DFT results

a-C:H (36 at.% H, C96H54), one NO molecule, passing through the 21-membered carbon ring at one cell's bottleneck, centered 1.29 Å from the nearest atom of the glass before gas insertion, closest approach O to H 2.07 Å by transition-state theory on r²SCAN+rVV10 (remark: not checked against measurements; the glass is a bond-switching model; the search can miss sites where the gas takes an electron or reacts; may hold only below about 10^5 Pa; uncertain by an order of magnitude or more; a real film may be far more permeable) => common logarithm of that cell's permeation coefficient in mol/(m s Pa) for a dilute gas at 25 °C -31.3
a-SiCN:H (39 at.% H, Si36N22C28H54), one NH3 molecule, bottleneck of a single cell, ring of 12 Si + 5 C + 7 N, center 1.38 Å from nearest unperturbed host atom, min. contact H–H 1.83 Å by transition-state theory on r²SCAN+rVV10 (remark: not checked against measurements; the glass is a bond-switching model; a lower path may be missing; uncertain by an order of magnitude or more; a real film may be far more permeable) => common logarithm of that cell's permeation coefficient in mol/(m s Pa) for a dilute gas at 200 °C -29.5, common logarithm of that cell's permeation coefficient in mol/(m s Pa) for a dilute gas at 400 °C -25.4
amorphous porous organosilicate (SiCOH) with a 2:3 molar ratio of methyl groups to silicon (Si27C18O45H54 structural model), one Ne atom, one amorphous cell, at the diffusion path's bottleneck, nearest atom 2.89 Å from its center in the gas-free matrix, minimum penetrant–matrix distance Ne–O 2.94 Å by transition-state theory on r²SCAN+rVV10 (remark: not checked against measurements; the glass is a bond-switching model; may be far too high, as there is hardly a barrier; a lower path may be missing; uncertain by an order of magnitude or more; a real film may be far more permeable) => common logarithm of that cell's permeation coefficient in mol/(m s Pa) for a dilute gas at 25 °C -11.1, common logarithm of that cell's permeation coefficient in mol/(m s Pa) for a dilute gas at 200 °C -11.5, common logarithm of that cell's permeation coefficient in mol/(m s Pa) for a dilute gas at 400 °C -11.7
non-crystalline SiO2 with 1 mol of OH per 6 mol of Si (simulation cell Si36O75H6), one Xe atom by transition-state theory on r²SCAN+rVV10 (remark: not checked against measurements; the glass is a bond-switching model; uncertain by an order of magnitude or more; a real film may be far more permeable) => common logarithm of the infinite-dilution permeability in mol m⁻¹ s⁻¹ Pa⁻¹ at T = 25 °C (median of 5 supercells) -44.6, common logarithm of the infinite-dilution permeability in mol m⁻¹ s⁻¹ Pa⁻¹ at T = 200 °C (median of 5 supercells) -33.3, common logarithm of the infinite-dilution permeability in mol m⁻¹ s⁻¹ Pa⁻¹ at T = 400 °C (median of 5 supercells) -27.5
organosilicate glass (SiCOH) with one methyl group to three Si (modelled as Si30C10O55H30), one HCl molecule by transition-state theory on rev-vdW-DF2 on r²SCAN+rVV10 geometries (remark: not checked against measurements; the glass is a bond-switching model; uncertain by an order of magnitude or more; a real film may be far more permeable; in some cells one of the path's saddles is unconfirmed, so the barrier may be too low, or the top is approximate, as no saddle converged, or what the saddle joins is unconfirmed, or a lower path may be missing) => common logarithm of the infinite-dilution permeability in mol m⁻¹ s⁻¹ Pa⁻¹ at T = 200 °C (median of 5 supercells) -20.0, common logarithm of the infinite-dilution permeability in mol m⁻¹ s⁻¹ Pa⁻¹ at T = 400 °C (median of 5 supercells) -18.5
non-crystalline InGaZnO4, one He atom by transition-state theory on PBE0-D3(BJ) on r²SCAN+rVV10 geometries (remark: not checked against measurements; a learned potential made the glass; uncertain by an order of magnitude or more; a real film may be far more permeable; in some cells the energy may include a settling of the glass) => common logarithm of the infinite-dilution permeability in mol m⁻¹ s⁻¹ Pa⁻¹ at T = 25 °C (median of 5 supercells) -39.5, common logarithm of the infinite-dilution permeability in mol m⁻¹ s⁻¹ Pa⁻¹ at T = 200 °C (median of 5 supercells) -29.9, common logarithm of the infinite-dilution permeability in mol m⁻¹ s⁻¹ Pa⁻¹ at T = 400 °C (median of 5 supercells) -25.0
non-crystalline Nb2O5, one He atom by transition-state theory on r²SCAN on r²SCAN+rVV10 geometries (remark: not checked against measurements; a learned potential made the glass; uncertain by an order of magnitude or more; a real film may be far more permeable) => common logarithm of the infinite-dilution permeability in mol m⁻¹ s⁻¹ Pa⁻¹ at T = 25 °C (median of 5 supercells) -23.5, common logarithm of the infinite-dilution permeability in mol m⁻¹ s⁻¹ Pa⁻¹ at T = 200 °C (median of 5 supercells) -19.6, common logarithm of the infinite-dilution permeability in mol m⁻¹ s⁻¹ Pa⁻¹ at T = 400 °C (median of 5 supercells) -17.7
a-SiBCN (8 at.% H, Si28B24N54C8H10 supercell), one triplet O2 molecule, one amorphous cell, at the diffusion path's bottleneck, nearest atom 0.59 Å from its center in the gas-free matrix, minimum penetrant–matrix distance O–Si 1.92 Å by transition-state theory on r²SCAN+rVV10 (remark: not checked against measurements; the glass is a bond-switching model; bonds of the glass change; the search can miss sites where the gas takes an electron or reacts; may hold only below about 10^5 Pa; for the intact gas, which may also react with the glass; the gas reacts beyond the saddle; counted from a lower form of the glass; the gas is partly an ion, which semilocal DFT favours; some of the gas's spin passes to the glass; another electronic state may be lower; uncertain by an order of magnitude or more; a real film may be far more permeable) => common logarithm of that cell's permeation coefficient in mol/(m s Pa) for a dilute gas at 25 °C -52.1
non-crystalline Si2N2O, one Ar atom by transition-state theory on r²SCAN+rVV10 (remark: not checked against measurements; a learned potential made the glass; uncertain by an order of magnitude or more; a real film may be far more permeable) => common logarithm of the infinite-dilution permeability in mol m⁻¹ s⁻¹ Pa⁻¹ at T = 25 °C (median of 5 supercells) -96.7, common logarithm of the infinite-dilution permeability in mol m⁻¹ s⁻¹ Pa⁻¹ at T = 200 °C (median of 5 supercells) -66.3, common logarithm of the infinite-dilution permeability in mol m⁻¹ s⁻¹ Pa⁻¹ at T = 400 °C (median of 5 supercells) -51.0, common logarithm of the infinite-dilution permeability in mol m⁻¹ s⁻¹ Pa⁻¹ at T = 900 °C (median of 5 supercells) -35.4
non-crystalline Al2O3, one Ar atom by transition-state theory on r²SCAN+rVV10 (remark: not checked against measurements; a learned potential made the glass; uncertain by an order of magnitude or more; a real film may be far more permeable; in some cells the gas only turns or shifts at the saddle, or a lower path may be missing) => common logarithm of the infinite-dilution permeability in mol m⁻¹ s⁻¹ Pa⁻¹ at T = 25 °C (median of 5 supercells) -97.4, common logarithm of the infinite-dilution permeability in mol m⁻¹ s⁻¹ Pa⁻¹ at T = 200 °C (median of 5 supercells) -66.7, common logarithm of the infinite-dilution permeability in mol m⁻¹ s⁻¹ Pa⁻¹ at T = 400 °C (median of 5 supercells) -51.2
a-SiOCN (11 at.% H, Si40O40N18C10H14 supercell), one H2 molecule by transition-state theory on r²SCAN+rVV10 (remark: not checked against measurements; the glass is a bond-switching model; uncertain by an order of magnitude or more; a real film may be far more permeable; in some cells the top is approximate, as no saddle converged, or one of the path's saddles is unconfirmed, so the barrier may be too low) => common logarithm of the infinite-dilution permeability in mol m⁻¹ s⁻¹ Pa⁻¹ at T = 25 °C (median of 5 supercells) -18.8, common logarithm of the infinite-dilution permeability in mol m⁻¹ s⁻¹ Pa⁻¹ at T = 200 °C (median of 5 supercells) -16.8, common logarithm of the infinite-dilution permeability in mol m⁻¹ s⁻¹ Pa⁻¹ at T = 400 °C (median of 5 supercells) -15.8
organosilicate glass (SiCOH) with one methyl group to each Si (modelled as Si22C22O33H66), one HF molecule by transition-state theory on PBE0-D3(BJ) on r²SCAN+rVV10 geometries (remark: not checked against measurements; the glass is a bond-switching model; uncertain by an order of magnitude or more; a real film may be far more permeable; in some cells a lower path may be missing, or one of the path's saddles is unconfirmed, so the barrier may be too low, or the top is approximate, as no saddle converged) => common logarithm of the infinite-dilution permeability in mol m⁻¹ s⁻¹ Pa⁻¹ at T = 200 °C (median of 5 supercells) -14.1, common logarithm of the infinite-dilution permeability in mol m⁻¹ s⁻¹ Pa⁻¹ at T = 400 °C (median of 5 supercells) -14.3
a-SiC:H with 42 at.% H (modeled as Si40C44H60), one CH4 molecule, at the bottleneck of one simulation cell, in a ring of 9 Si and 9 C, centered 1.53 Å from the nearest atom of the unperturbed glass, shortest contact H–H 1.67 Å by transition-state theory on r²SCAN+rVV10 (remark: not checked against measurements; the glass is a bond-switching model; uncertain by an order of magnitude or more; a real film may be far more permeable) => common logarithm of that cell's permeation coefficient in mol/(m s Pa) for a dilute gas at 25 °C -59.9, common logarithm of that cell's permeation coefficient in mol/(m s Pa) for a dilute gas at 200 °C -43.5, common logarithm of that cell's permeation coefficient in mol/(m s Pa) for a dilute gas at 400 °C -35.1
bond-switch-generated a-SiO2 of normal density, one Ne atom by transition-state theory on r²SCAN+rVV10 (remark: this method missed its lab check on average over such films; the glass is a bond-switching model; uncertain by an order of magnitude or more; this model of silica is too open, and so too permeable; in some cells the top is approximate, as no saddle converged) => common logarithm of the infinite-dilution permeability in mol m⁻¹ s⁻¹ Pa⁻¹ at T = 25 °C (median of 5 supercells) -15.8, common logarithm of the infinite-dilution permeability in mol m⁻¹ s⁻¹ Pa⁻¹ at T = 200 °C (median of 5 supercells) -15.0, common logarithm of the infinite-dilution permeability in mol m⁻¹ s⁻¹ Pa⁻¹ at T = 400 °C (median of 5 supercells) -14.6, common logarithm of the infinite-dilution permeability in mol m⁻¹ s⁻¹ Pa⁻¹ at T = 900 °C (median of 5 supercells) -14.2
phosphosilicate glass (PSG) with P:Si = 1:8 (Si32P4O74 model), one HCl molecule, one amorphous cell, at its Si8O8 ring bottleneck, nearest atom 1.66 Å from the center in the gas-free matrix, minimum penetrant–matrix distance H–O 1.91 Å by transition-state theory on r²SCAN+rVV10 (remark: not checked against measurements; the glass is a bond-switching model; for the intact gas, which may also react with the glass; uncertain by an order of magnitude or more; a real film may be far more permeable) => common logarithm of that cell's permeation coefficient in mol/(m s Pa) for a dilute gas at 200 °C -30.4, common logarithm of that cell's permeation coefficient in mol/(m s Pa) for a dilute gas at 400 °C -25.9, common logarithm of that cell's permeation coefficient in mol/(m s Pa) for a dilute gas at 900 °C -21.2
fluorosilicate glass (SiOF) with 7 atomic percent fluorine (model composition Si36F8O68), one NH3 molecule by transition-state theory on r²SCAN on r²SCAN+rVV10 geometries (remark: not checked against measurements; the glass is a bond-switching model; uncertain by an order of magnitude or more; a real film may be far more permeable; in some cells a lower path may be missing) => common logarithm of the infinite-dilution permeability in mol m⁻¹ s⁻¹ Pa⁻¹ at T = 200 °C (median of 5 supercells) -21.5, common logarithm of the infinite-dilution permeability in mol m⁻¹ s⁻¹ Pa⁻¹ at T = 400 °C (median of 5 supercells) -19.7, common logarithm of the infinite-dilution permeability in mol m⁻¹ s⁻¹ Pa⁻¹ at T = 900 °C (median of 5 supercells) -17.8
non-crystalline Si4O5N2, one H2O molecule by transition-state theory on r²SCAN on r²SCAN+rVV10 geometries (remark: not checked against measurements; a learned potential made the glass; for the intact gas, which may also react with the glass; uncertain by an order of magnitude or more; a real film may be far more permeable; in some cells a lower path may be missing, or the top is approximate, as no saddle converged) => common logarithm of the infinite-dilution permeability in mol m⁻¹ s⁻¹ Pa⁻¹ at T = 200 °C (median of 5 supercells) -25.9, common logarithm of the infinite-dilution permeability in mol m⁻¹ s⁻¹ Pa⁻¹ at T = 400 °C (median of 5 supercells) -22.8, common logarithm of the infinite-dilution permeability in mol m⁻¹ s⁻¹ Pa⁻¹ at T = 900 °C (median of 5 supercells) -19.4
BSG (Si30B8O72, B:Si = 4:15), one H2 molecule, at the bottleneck of one simulation cell, within a ring of 7 Si, 3 B and 10 O, centered 2.49 Å from the nearest atom of the unperturbed glass, shortest contact H···O 2.40 Å by transition-state theory on r²SCAN+rVV10 (remark: not checked against measurements; the glass is a bond-switching model; one of the path's saddles is unconfirmed, so the barrier may be too low; uncertain by an order of magnitude or more; a real film may be far more permeable) => common logarithm of that cell's permeation coefficient in mol/(m s Pa) for a dilute gas at 25 °C -14.9, common logarithm of that cell's permeation coefficient in mol/(m s Pa) for a dilute gas at 200 °C -13.9, common logarithm of that cell's permeation coefficient in mol/(m s Pa) for a dilute gas at 400 °C -13.4, common logarithm of that cell's permeation coefficient in mol/(m s Pa) for a dilute gas at 900 °C -12.7
non-crystalline Al3O3N, one He atom by transition-state theory on PBE0-D3(BJ) on r²SCAN+rVV10 geometries (remark: not checked against measurements; a learned potential made the glass; uncertain by an order of magnitude or more; a real film may be far more permeable) => common logarithm of the infinite-dilution permeability in mol m⁻¹ s⁻¹ Pa⁻¹ at T = 25 °C (median of 5 supercells) -45.5, common logarithm of the infinite-dilution permeability in mol m⁻¹ s⁻¹ Pa⁻¹ at T = 200 °C (median of 5 supercells) -33.7, common logarithm of the infinite-dilution permeability in mol m⁻¹ s⁻¹ Pa⁻¹ at T = 400 °C (median of 5 supercells) -27.7
amorphous TiSi2O6, one H2 molecule, at one cell's bottleneck, in a ring of 3 Ti, 3 Si and 6 O atoms, centred 2.16 Å from the nearest atom of the undisturbed glass, closest contact H to O 2.19 Å by transition-state theory on r²SCAN+rVV10 (remark: not checked against measurements; a learned potential made the glass; uncertain by an order of magnitude or more; a real film may be far more permeable) => common logarithm of that cell's permeation coefficient in mol/(m s Pa) for a dilute gas at 25 °C -21.6, common logarithm of that cell's permeation coefficient in mol/(m s Pa) for a dilute gas at 200 °C -18.5, common logarithm of that cell's permeation coefficient in mol/(m s Pa) for a dilute gas at 400 °C -16.8, common logarithm of that cell's permeation coefficient in mol/(m s Pa) for a dilute gas at 900 °C -15.0
non-crystalline Ta2O5, one H2O molecule, one amorphous cell, at its Ta6O6 ring bottleneck, nearest atom 0.98 Å from the center in the gas-free matrix, minimum penetrant–matrix distance H–O 1.75 Å by transition-state theory on r²SCAN+rVV10 (remark: not checked against measurements; a learned potential made the glass; bonds of the glass change; may hold only below about 10^-4 Pa; for the intact gas, which may also react with the glass; a lower path may be missing; the top is approximate, as no saddle converged; uncertain by an order of magnitude or more; a real film may be far more permeable) => common logarithm of that cell's permeation coefficient in mol/(m s Pa) for a dilute gas at 25 °C -26.6
OSG (SiCOH) with a Si-CH2-Si to Si-O-Si ratio of 1:3 (Si32C16O48H32 cell), one triplet O2 molecule, bottleneck aperture in one simulation box, ringed by 7 Si and 7 O atoms, centered 2.43 Å from the closest atom of the empty glass, 2.67 Å O-to-O closest contact by transition-state theory on r²SCAN+rVV10 (remark: not checked against measurements; the glass is a bond-switching model; the search can miss sites where the gas takes an electron or reacts; uncertain by an order of magnitude or more; a real film may be far more permeable) => common logarithm of that cell's permeation coefficient in mol/(m s Pa) for a dilute gas at 25 °C -19.4, common logarithm of that cell's permeation coefficient in mol/(m s Pa) for a dilute gas at 200 °C -17.8, common logarithm of that cell's permeation coefficient in mol/(m s Pa) for a dilute gas at 400 °C -17.0
a-BN (sp²), one H2 molecule by transition-state theory on r²SCAN+rVV10 (remark: not checked against measurements; the glass is a bond-switching model; for the intact gas, which may also react with the glass; uncertain by an order of magnitude or more; a real film may be far more permeable; in some cells the gas reacts beyond the saddle) => common logarithm of the infinite-dilution permeability in mol m⁻¹ s⁻¹ Pa⁻¹ at T = 25 °C (median of 5 supercells) -38.1, common logarithm of the infinite-dilution permeability in mol m⁻¹ s⁻¹ Pa⁻¹ at T = 200 °C (median of 5 supercells) -29.0, common logarithm of the infinite-dilution permeability in mol m⁻¹ s⁻¹ Pa⁻¹ at T = 400 °C (median of 5 supercells) -24.3
amorphous Si-O-C network in which 9% of the atoms are C and none are H (model stoichiometry Si42C10O64), one HF molecule, at the bottleneck of one simulation cell, within a ring of 13 Si, 1 C and 12 O, centered 2.87 Å from the nearest atom of the unperturbed glass, shortest contact H···O 2.29 Å by transition-state theory on r²SCAN+rVV10 (remark: not checked against measurements; the glass is a bond-switching model; for the intact gas, which may also react with the glass; a lower path may be missing; uncertain by an order of magnitude or more; a real film may be far more permeable) => common logarithm of that cell's permeation coefficient in mol/(m s Pa) for a dilute gas at 200 °C -11.1, common logarithm of that cell's permeation coefficient in mol/(m s Pa) for a dilute gas at 400 °C -11.8, common logarithm of that cell's permeation coefficient in mol/(m s Pa) for a dilute gas at 900 °C -12.3